First-principles data

Compound; Symmetry; System; Theory; Remark; Result
Rb3LiGe9; P4, no. 75; -; r2SCAN meta-GGA; -; "modulus of rigidity (G) 6 GPa; tensile modulus 16 GPa"
InGaAs (In content 50%)/In0.4375Al0.5625As0.875Sb0.125, strained to InP (001); -; -; HSE06+SOC; -; "band offset CBM(In0.4375Al0.5625As0.875Sb0.125) − CBM(In0.5Ga0.5As) 0.568 eV; band offset VBM(In0.5Ga0.5As) − VBM(In0.4375Al0.5625As0.875Sb0.125) 0.108 eV; calculated energy gap of In0.5Ga0.5As 0.652 eV; calculated energy gap of In0.4375Al0.5625As0.875Sb0.125 1.33 eV"
trigonal PtSe2(0001)/hexagonal ZnS(0001)A [4H polytype]; -; -; r2SCAN+rVV10; this method failed a lab check: work of separation; separation work 0.286 J/m²
cubic NaCl(100)/rhombohedral RbYS2(10-11); -; -; r2SCAN+rVV10; -; "separation work 0.235 J/m²; closest atomic contact across the interface 2.74 Å; potential step due to the interface dipole 0.512 eV"
trigonal Sc2C(0001)/cubic LiF(100); -; -; r2SCAN+rVV10; this method failed a lab check: work of separation; separation work 0.141 J/m²
α-FeSi2 on a GaP(100) substrate; -; -; r2SCAN meta-GGA; -; energy per unit interface area 1.36 J/m²
P4/nmm Bi2OS2(001) on F-43m BeTe(100); -; -; r2SCAN+rVV10 with HSE06 band edges; -; "band offset VBM(Bi2OS2) − VBM(BeTe) -1.31 eV; band offset CBM(Bi2OS2) − CBM(BeTe) -2.76 eV"
Hf6CoSb2; P-62m; partner: Mg(0001); r2SCAN+rVV10; -; "r2SCAN+rVV10 work of adhesion Wad with Mg(0001) 2.25 J/m²; Wad/W_coh with Mg(0001) (r²SCAN+rVV10) 1.59"
film of Ni(111) on CuAlO2(01−12); -; -; r2SCAN+rVV10 with HSE06 band edges; -; n-type Schottky barrier 1.86 eV
hexagonal Pt2Si3(0001)/cubic CoSi2(111); -; -; r2SCAN+rVV10; -; "separation work 3.90 J/m²; closest atomic contact across the interface 2.21 Å; work function of Pt2Si3 minus that of CoSi2 -1.38 eV"
cubic Ag(100)/cubic Ti2C(100); -; -; r2SCAN+rVV10; -; "separation work 2.01 J/m²; closest atomic contact across the interface 2.44 Å; work function of Ag minus that of Ti2C 0.475 eV"
Na0.5Ag0.5TaO3/PbTiO3, strained to KTaO3 (001); -; -; a dielectric-dependent hybrid+SOC; -; "band offset VBM(Na0.5Ag0.5TaO3) − VBM(PbTiO3) -0.747 eV; calculated energy gap of Na0.5Ag0.5TaO3 3.53 eV; calculated energy gap of PbTiO3 2.37 eV"
HfSe2 on HfS2; -; -; r2SCAN+rVV10; -; "E_bind 13.8 meV Å⁻²; interlayer distance 3.37 Å; interface dipole barrier -0.00366 eV"
hexagonal MoS2(0001)/cubic TlCl(110), coincidence cell 3; -; -; r2SCAN+rVV10; -; "separation work 0.355 J/m²; closest atomic contact across the interface 3.48 Å; potential step due to the interface dipole -0.132 eV"
tetragonal Pd4Se(100)/cubic ZnS(110); -; -; r2SCAN+rVV10; this method failed a lab check: work of separation; separation work 1.77 J/m²
Fm-3m Ag(111) on P3112 V6C5(0001); -; -; r2SCAN+rVV10; -; "separation work 2.93 J/m²; closest atomic contact across the interface 2.21 Å; work function of Ag minus that of V6C5 -1.02 eV"
cubic AgCl(100) on top of cubic AgBr(100); -; -; r2SCAN+rVV10 with HSE06 band edges; -; "band offset VBM(AgCl) − VBM(AgBr) -0.129 eV; band offset CBM(AgCl) − CBM(AgBr) 0.286 eV"
Fm-3m YSb(100) on Fm-3m SrS(100), fit 2; -; -; r2SCAN+rVV10; this method failed a lab check: work of separation; separation work 0.426 J/m²
Ta2Ni2RuSi; Cmcm; -; r2SCAN meta-GGA; -; E_f -0.51 eV atom⁻¹
AlAsSb (Sb content 75%)/AlAs, strained to AlAs0.625Sb0.375 (001); -; -; HSE06+SOC; -; "band offset CBM(AlAs) − CBM(AlAs0.25Sb0.75) -0.258 eV; band offset VBM(AlAs0.25Sb0.75) − VBM(AlAs) 0.737 eV; calculated energy gap of AlAs0.25Sb0.75 1.21 eV; calculated energy gap of AlAs 1.69 eV"
P-3m1 Nd2O2Se(0001) on P-3m1 Pr2O3(0001); -; -; r2SCAN+rVV10 with HSE06 band edges; 4f levels left out; "band offset VBM(Nd2O2Se) − VBM(Pr2O3) 1.83 eV; band offset CBM(Nd2O2Se) − CBM(Pr2O3) -0.382 eV"
cubic Li2S(111)/cubic Si(111), coincidence cell 2; -; -; r2SCAN+rVV10; -; closest atomic contact across the interface 2.23 Å
amorphous SiO2 with a Mg3Ba metal gate; -; -; r2SCAN meta-GGA; a learned potential made the glass; "effective work function (EWF) 2.90 eV; vacuum work function of the separated metal slab 2.28 eV"
Si/Ge0.9375Sn0.0625 on Si0.75Ge0.25(001); -; -; HSE06+SOC; -; "band offset CBM(Ge0.9375Sn0.0625) − CBM(Si) 0.508 eV; band offset VBM(Si) − VBM(Ge0.9375Sn0.0625) -1.07 eV; calculated energy gap of Si 0.961 eV; calculated energy gap of Ge0.9375Sn0.0625 0.401 eV"
orthorhombic DyCl3(001)/tetragonal CuBSe2(110); -; -; r2SCAN+rVV10; -; "separation work 0.184 J/m²; closest atomic contact across the interface 3.31 Å; potential step due to the interface dipole 0.0821 eV"
cubic CaO(100) on top of rhombohedral SrCN2(11-20); -; -; r2SCAN+rVV10 with HSE06 band edges; -; "band offset VBM(CaO) − VBM(SrCN2) -0.353 eV; band offset CBM(CaO) − CBM(SrCN2) 0.551 eV"
Cd9O2S7; P-4m2, no. 115; -; HSE06 hybrid DFT; -; "calculated minimum direct band gap 1.30 eV; calculated Eg^SOC 1.28 eV"
P63/mmc Ru(10-11) on Fddd InOF(101); -; -; r2SCAN+rVV10; -; "closest atomic contact across the interface 2.08 Å; potential step due to the interface dipole -0.271 eV"
Fm-3m NiSi2(110) on R-3m B6P(01-12); -; -; r2SCAN+rVV10; this method failed a lab check: work of separation; separation work 2.84 J/m²
PbTi3O7; P2_1/m, no. 11; -; an optimally tuned hybrid with spin-orbit coupling; -; calculated VBM–CBM gap 3.48 eV
rhombohedral Mo3Te4(01-12)/tetragonal ZrO2(100), coincidence cell 2; -; -; r2SCAN+rVV10; this method failed a lab check: work of separation; separation work 0.404 J/m²
Pt(111)/ML HfSe2; -; -; r2SCAN+rVV10; -; "energy per unit area to separate the interface into unrelaxed slabs 0.938 J/m²; interlayer distance 2.50 Å; contact work function 5.85 eV; ΔE_vac on adding the sheet -0.826 eV"